First-principles data

1. Fe2PtNi (#10), -1.5% uniaxial strain along [010]: DFT-PBEsol total magnetic moment per atom 1.59 μ_B/atom
2. TiNbO4 (#119), -0.8% biaxial strain in the (001) plane: DFT-PBEsol total magnetic moment per atom 0.10 μ_B/atom
3. protactinium tetrabromide (#141): DFT-PBEsol total magnetic moment per atom 0.20 μ_B/atom
4. Cd3Mn2Te5 (#166), spins alternating (10-10) planes: DFT-PBEsol total magnetic moment per atom 0.00 μ_B/atom
5. BaSrZrRuO6 (#47): DFT-PBEsol (remark: doubtful) total magnetic moment per atom 0.10 μ_B/atom
6. TiCo (#221), -4.5% biaxial strain in the (001) plane, other dimensions held: DFT-PBEsol (remark: not the ground state; doubtful) total magnetic moment per atom 0.15 μ_B/atom
7. MoVS4 (#187), +1.5% biaxial strain in the (0001) plane: DFT (r2SCAN) total magnetic moment per atom 0.16 μ_B/atom
8. barium manganite (#160): DFT (r2SCAN) total magnetic moment per atom 0.20 μ_B/atom
9. Fe4STe3 (#25), +2% biaxial strain in the (100) plane, other dimensions held: DFT-PBEsol (remark: doubtful) total magnetic moment per atom 0.55 μ_B/atom
10. CoVNb2O8 (#35): PBE+U total magnetic moment per atom 0.00 μ_B/atom
11. MgMnS2 (#8): DFT-PBEsol (remark: not the ground state) total magnetic moment per atom 1.25 μ_B/atom
12. H2FeO2 (#164): LDA+U total magnetic moment per atom 0.80 μ_B/atom